First-principles data

ordered PdGeSe0.25S0.75 (space group P1) / hybrid DFT (HSE06) (remark: doubtful: it includes the strain energy of another functional's geometry) / energy of mixing from PdGeS and PdGeSe in the Pca21 structure 7.295 meV/atom